## freestanding (100)-oriented nonpolar Pbcn ZrO2 thin film with a thickness of 6 cation layers, indices for (a, b, c) = (5.0, 5.6, 5.2) Å, 1 HF(ads) per 29 Å² on each side
HSE06 on r2SCAN+rVV10 geometries results
remark: not checked against measurements; the Pbcn crystal isn't quite a minimum; the bare film is only metastable; sensitive to the arrangement of H
ionization energy shift with respect to the bare film (referenced to the bulk band edge, average of both faces): 0.64 eV

## unsupported (101) nanosheet comprising 8 cationic layers of orthorhombic Pca21-Hf0.5Zr0.5O2, polar direction c, Hf/Zr/Hf/Zr plane sequence, each surface loses 2 O per 37 Å² cell and gains 2 F per O lost
r2SCAN+rVV10 results
remark: not checked against measurements; the bare film is only metastable; it may have no barrier to the lower form; only metastable
ionization energy shift with respect to the bare film (referenced to the bulk band edge, average of both faces): 2.53 eV

## a free-standing (100) film of 6 cation layers cut from antipolar orthorhombic (Pbca) HfO2, indexed on a 10.0 × 5.2 × 5.0 Å cell, with 2 HCl taken up on each face per 26 Å² cell
r2SCAN+rVV10 results
remark: not checked against measurements; the bare film is only metastable; sensitive to the arrangement of H
ionization energy shift with respect to the bare film (referenced to the bulk band edge, average of both faces): 0.90 eV